formula & space group & case & functional & remark & minimum eigenvalue of the elastic dipole tensor P(q = -2), electron chemical potential at the VBM (positive for a defect that expands the host) [eV] & intermediate principal value of the elastic dipole tensor (positive = expansive) for charge state -2, Fermi level at the VBM [eV] & elastic dipole tensor, max. principal value (q = -2, E$_F$ at VBM, > 0 for expansion) [eV] \\
\hline
beta-Si3N4 & P63/m & Bi on Si's site, in its lowest form at each charge & HSE06 & the supercell may bias an open shell's anisotropy; not checked against measurements & 9.9 & 11.3 & 33.7 \\